Simulation summary

bare RuAl(110), surface Ru atom (bonded to 6 Al and 4 Ru, and to Mo of the adsorbate; 0.3 Å below the adsorbate-free surface's top heavy atom) beside intact adsorbed MoF6, coverage 1.00 per nm² by r2SCAN+rVV10 (remark: partly dissociated, with a bond stretched by over 18%; at best metastable, as a reacted form is lower) => d_min(Ru–Al) 2.45 Å, maximum Ru–Al bond length 2.74 Å, length of the shortest ruthenium–ruthenium bond 2.66 Å, maximum Ru–Ru bond length 2.99 Å, distance from surface Ru to the bonded Mo atom of the adsorbate 2.30 Å